We ran r²SCAN on LaIrGa5 [P4/mmm] and found that its bulk modulus B is 92 GPa.

We ran r²SCAN on Cr6 P4 Ti1 [#187] and found that its bulk modulus B is 144 GPa.

When HfCoZn3 [P21/m] is calculated with r²SCAN, the bulk modulus B is 121 GPa.

When Al3 Ga2 O8 [#12] is calculated with r²SCAN, the bulk modulus B is 192 GPa.